DFT results

## ordered Hf0.5Zr0.5O2 in Pc, monoclinic, Ag_Hf defect, net spin 0 μB at charge -1 and 1 μB at charge -2
DD-r2SCAN results
remark: such values missed their lab check
emission width at 0 K (electron capture at charge -1): 0.61 eV

## cubic diamond (C), Ti_C defect, net spin 1 μB at charge +1 and 0 μB at charge 0
HSE results
remark: such values missed their lab check
emission width at 0 K (electron capture at charge +1): 0.32 eV

## alpha-Al2O3 in R-3c, rhombohedral, Pt_i defect, net spin 1 μB at charge -1 and 0 μB at charge -2, in a metastable form at charge -2
HSE results
remark: one charge is never the lowest (negative U); such values missed their lab check
emission width at 0 K (hole capture at charge -2): 0.58 eV

## monoclinic HfO2 in P21/c, N on O's site next to a vacancy of O, on the O site with 4 Hf neighbours at a mean 2.20 Å and the O site with 3 Hf neighbours at a mean 2.08 Å, net spin 0 μB at charge +1 and 1 μB at charge 0
HISS results
remark: such values missed their lab check
emission width at 0 K (electron capture at charge +1): 0.50 eV